Calculated properties

ordered Na$_{0.5}$Li$_{0.5}$BiO$_3$ (R32, no. 155) / GW (G0W0 from PBE) / calculated energy gap 1.20 eV
InCu$_2$ScO$_4$ (P$\bar{3}$m1, no. 164) / HSE / calculated energy gap 2.14 eV
Ru3SiGe4 (P3m1), -2.25% biaxial strain in the (0001) plane / PBE+SOC / calculated energy gap 0.00 eV
AlInO$_3$ (P6$_3$/mmc, no. 194), under 3 GPa / GW (G0W0 from PBEsol) / calculated energy gap 4.24 eV
ordered Sc$_{0.5}$Al$_{0.5}$N (Pm, no. 6) / HSEsol / calculated energy gap 1.80 eV
Sc3InN4 (P4/mmm) / GW (G0W0 from PBE) / calculated energy gap 1.21 eV
ZrNb$_2$N$_3$ (P2/m, no. 10) / LAK / calculated energy gap 0.00 eV
ordered Hf$_{0.25}$Zr$_{0.5}$Ti$_{0.25}$Si$_2$ (Cm, no. 8) / r2SCAN+rVV10 / calculated energy gap 0.00 eV